MACE-MPA-0 (machine-learned potential) predicts that GaCoRuTa (P-42m, tetragonal) has a G_Hill of 92.67 GPa, an E_Hill of 247.7 GPa, a highest Gamma-point phonon wavenumber of the calculated cell of 270.5 cm^-1, a total energy with respect to the F-43m-ordered phase of -1.423 meV per atom, a VRH Poisson's ratio of 0.337 and a vL (polycrystal) of 5.565 km/s.
DFT-PBEsol predicts that CdAu2SiSe3Te (Cm, monoclinic) (pressure: 0.5 GPa) has a G_Hill of 14.90 GPa, an E_Hill of 39.91 GPa, a VRH Poisson's ratio of 0.340, a vL (polycrystal) of 2.852 km/s and a polycrystalline transverse sound velocity of 1.406 km/s.
SevenNet-0+D3(BJ) (machine-learned potential) gives PbP2O6F2 (P-3, trigonal) (remark: doubtful: it relaxed to a cell whose proportions differ from the given one's by over 8%) a G_Hill of 10.58 GPa, an E_Hill of 24.66 GPa, a single-crystal elastic constant C11 of 52.45 GPa, a single-crystal elastic constant C12 of 9.79 GPa, a single-crystal elastic constant C13 of 4.10 GPa and a single-crystal elastic constant C33 of 8.60 GPa.
MACE-MPA-0 (machine-learned potential) predicts that Fe3Cr (R-3m, rhombohedral) has a G_Hill of 83.20 GPa, an E_Hill of 213.3 GPa, a single-crystal elastic constant C11 of 300.7 GPa, a single-crystal elastic constant C12 of 105.1 GPa, a single-crystal elastic constant C13 of 84.33 GPa and a single-crystal elastic constant C33 of 320.0 GPa.